First-principles data

Crystal	Symmetry	Method	Remark	Conduction-band effective mass [m_0]
monoclinic BiK$_2$LaTe$_4$	#10	r2SCAN	doubtful: two programs disagree under PBEsol	0.30
orthorhombic Br$_3$CsIRb$_3$	#38	AM05	-	0.37
tetragonal AgNa$_2$O$_4$P	#121	r2SCAN	-	0.47
Ba3TaN3	Cmcm	SG4	-	0.37
HgIn2Se2	R-3m	PBEsol	doubtful: it relaxed to a cell whose proportions differ from the given one's by over 8%	0.07
monoclinic Ga$_3$SSbSe$_4$Te	#8	vdW-DF-C09	-	0.47
orthorhombic SSiTe	#24	PBEsol	-	0.40
monoclinic BeCdHg$_2$S$_4$	#8	r2SCAN+rVV10	-	0.14
trigonal LaRbSe$_2$	#164	PBEsol	-	0.71
monoclinic Mg$_2$Pb$_4$SSe$_4$Te	#12	HSE06	-	0.21
cubic CaH$_6$IrK	#216	WC	-	0.59
trigonal AlBr$_6$RbZn	#149	r2SCAN+D3(BJ)+SOC	-	0.39